Computed values

HSE predicts that near-interface V_N, Si3N4 on the polar faces of Al0.25Ga0.75N (3.3-Å depth in Al0.25Ga0.75N relative to interface 2, (000-1) (N-polar) Al0.25Ga0.75N face adjoining Si3N4, bonded to 1 Al plus 3 Ga atoms) (remark: one site in one model; a metastable level; not converged with the cell's size; this method missed its lab check; includes rebonding) has a vertical charge transition level above the Al0.25Ga0.75N VBM (charge +3 → +2) of 2.11 eV, a Franck-Condon relaxation energy in charge state +2 after the vertical transition from +3 of 1.03 eV and a total mass-weighted displacement, +3/+2 of 9.1 amu^½ Å.
HSE predicts that V_O near the Al2O3/Al0.25Ga0.75N(0001) interface (1.1 Å into amorphous Al2O3 from interface 2 (N face, (000-1), of Al0.25Ga0.75N), site bonded to 3 Al) (remark: one site in one model; a metastable level; a nearby site is lower; a lower state of another sort isn't counted; the defect moves or rebonds away from this site; a lower structure may be missing; this method missed its lab check; includes rebonding) has a vertical charge transition level above the Al0.25Ga0.75N VBM (charge +2 → +1) of 3.85 eV, a Franck-Condon relaxation energy in charge state +1 after the vertical transition from +2 of 1.92 eV, a vertical charge transition level above the Al0.25Ga0.75N VBM (charge +1 → +2) of 0.61 eV, a Franck-Condon relaxation energy in charge state +2 after the vertical transition from +1 of 1.32 eV and a total mass-weighted displacement, +2/+1 of 16.3 amu^½ Å.